| Compound | System | Method | Remark | Result |
|---|---|---|---|---|
| H-passivated 2×1 Si(100) surface with each dimer atom capped by a single H | recoil ejection of Si from the surface, kick along the outward normal to the Si atom, which has 4 Si-Si bonds to the surface and lies 2.61 Å below the highest atom, 1.18 nm² cell at 0 K | r2SCAN+rVV10 on r2SCAN geometries | the same calculation in r2SCAN missed its lab check on differences between elements' cohesive energies | energy to remove a neutral Si atom to infinity without relaxation 9.26 eV |
| rearranged form of amorphous SiO2 with OH | recoil ejection of OH from the surface, kick along the outward normal to the group OH as a whole, which has 1 O-Si bond to the surface and whose O lies 0.31 Å below the highest atom, 1.45 nm² cell at 0 K | r2SCAN+rVV10 on r2SCAN geometries | not checked against measurements; a learned potential made the glass | E<sub>removal</sub> (neutral OH to infinite separation, unrelaxed) 6.11 eV |
| bare α-MoO3(010) | recoil ejection of O from the surface, momentum imparted along the outward normal to the topmost atom, O, held to the surface by 1 O-Mo bond, 1.29 nm² surface cell at 0 K | PBEsol on r2SCAN geometries | not checked against measurements; may be a few % off, from the pseudopotentials | energy to remove a neutral O atom to infinity without relaxation 7.63 eV |
| β-Si3N4(0001) with 6.0 NH2 and 6.0 NH per nm², then modified (added HCl: 0.7 per nm²) | recoil ejection of Cl from the surface, kick along the outward normal to the Cl atom, which has no covalent bonds to the surface and is outermost, 1.50 nm² cell at 0 K | PBEsol on r2SCAN geometries | not checked against measurements; it's an ion on the surface but leaves neutral, so this includes moving an electron | energy to remove a neutral Cl atom to infinity without relaxation 5.58 eV |